Simulation summary

At the PBEsol (partly with r2SCAN force constants) + T-matrix and Boltzmann transport level, O_i in 4H-SiC [P6_3mc] (4H host, orientation-averaged, 1×10²⁰ defects per cm³ in charge state -2, scattering by free electrons and holes omitted) (remark: the same calculation in r2SCAN missed its lab check on dopants that give free carriers; the defect's scattering is probably a little low) shows a relative reduction in κph (300 K) of 40 % and a defect-induced thermal resistivity at 300 K of 1.6 m K/kW.

According to HSE06 (partly with r2SCAN force constants) + T-matrix and Boltzmann transport, In_C in C [Fd-3m] (1×10²⁰ cm⁻³ of defects in the -1 charge state, neglecting phonon-carrier scattering) (remark: the same calculation in r2SCAN missed its lab check on dopants that give free carriers; from a small supercell, whose images affect the defect strongly) has a relative reduction in κph (300 K) of 81 % and a defect-induced thermal resistivity at 300 K of 1.6 m K/kW.